First-principles data

Ga3AlAsSb3 (Pmm2) | DFT-PBEsol | calculated HOMO-LUMO gap 0.183 eV
cubic molybdenum dioxide (Fm-3m, #225) | r2SCAN+SOC | largest local magnetic moment (spin contribution) 1.811 μB | max. abs. orbital moment on a single atom 0.060 μB
tetragonal Sr₆Sb₃O₂ (101) surface (I4/mmm, #139), 4.9 Å thick film | DFT-PBEsol | electronic density of states near the Fermi level (within about 0.2 eV) 0.700 states/eV per atom
monoclinic Sn₂HfS₄Se₂ (C2/m, #12), sheet, 2-layer | rVV10 | conduction-band effective mass 0.68 mₑ
rhombohedral Sc₄Ba₃O₉ (R-3m, #166), Mn_Sc defect (site 2 of 2), substitution level 1/12 | DFT-HSE06 | substitution energy 4.7 eV
KCO2H (Cmcm), (010) surface, 10.2 Å film | r2SCAN+D3(BJ) | surface energy σ 0.4 J/m2
orthorhombic SiSn (Fmmm, #69), Hᵢ[0] defect, Sn-rich case, periodic cell with 32 atoms | SevenNet-0 (machine-learned potential) | E_f -0.2 eV
tetragonal Fe₂TmSi₂ (I4/mmm, #139) | LDA+U | volume per atom 14 Å3/atom
Ti8Al7Ge (Imma), far pair | r2SCAN+SOC (remark: doubtful: it includes the strain energy of another functional's geometry) | binding energy E_b of the defect pair (negative for attraction) 0.050 eV
rhombohedral NbRbI₆ (R-3, #148) | DFT-r2SCAN | heat of formation -1.0 eV/atom
orthorhombic PtGeS (010) surface (Pca2₁, #29), 11.8 Å thick film | DFT-r2SCAN | surface energy σ 1.5 J/m2
Sc5CuS8 (F-43m), neutral Cu-on-S antisite (next to 4 Sc), 28-atom cell, from the pure elements | DFT (LDA) (remark: doubtful: it includes the strain energy of another functional's geometry) | E_f 5.2 eV
rhombohedral Sn₂In₂AuSb (11-20) surface (R-3m, #166), 10.8 Å thick film | DFT-HSE06 | WF 4.2 eV
monoclinic titanium monoxide (Pm, #6), N_O defect (site 1 of 9), substitution level 1/18 | DFT-HSE06 | electronic density of states near the Fermi level (within about 0.4 eV) 0.082 states/eV per atom
monoclinic Ni₄Pd₃PtSi₈ (Pm, #6) | BEEF-vdW | electronic density of states near the Fermi level (within about 0.4 eV) 0.275 states/eV per atom
orthorhombic SnGe₂ (110) surface (Cmcm, #63), 8.2 Å film with H-terminated surfaces | DFT-r2SCAN | slab thickness between the outermost non-H nuclei 6.957 Å | d_min (non-H atoms only) 2.448 Å
tetragonal RhFeSe₂ (P-4m2, #115), Te_Se defect, x_Te = 6.25% | rVV10 (remark: doubtful: the cells may be in different spin or electronic states, so their differences needn't come from the stated change) | total magnetization of the cell 0.054 μB
tetragonal Pd₄MgSr₂Sb₃ (P-4m2, #115), Bi_Sb defect (5-fold site), x_Bi = 6.67% | DFT-HSE06 | electronic density of states near the Fermi level (within about 0.4 eV) 0.332 states/eV per atom
LaZnRhGe2 (I-4m2), (100) surface, 4.2 Å film | BEEF-vdW (remark: doubtful) | electronic density of states near the Fermi level (within about 0.2 eV) 0.697 states/eV per atom
orthorhombic MnMoV₅Nb (Amm2, #38) | DFT-PBEsol | electronic density of states near the Fermi level (within about 0.4 eV) 1.077 states/eV per atom | ΔE_mix vs. Cmmm Nb₆MoMn and Cmmm V₆MoMn 31.02 meV atom⁻¹
trigonal TiWC₂ (P31m, #157), Ta_Ti defect (3-fold site), substitution level 1/9 | r2SCAN+rVV10 | substitution energy 0.1 eV
tetragonal NiPtW (100) surface (I4mm, #107), 4.1 Å thick film | DFT-r2SCAN | surface energy σ 2.7 J/m2
pyrochlore iridate Y₂Ir₂O₇, Se_O defect (next to 2 Ir), substitution level 1/28 | DFT-r2SCAN | substitution energy 4.7 eV
Bi₂InPd₆, (10-10) film, ca. 13 Å thick, in the ordered crystal's own setting, outermost Pd sites occupied by Zn | DFT-PBEsol | WF 4.2 eV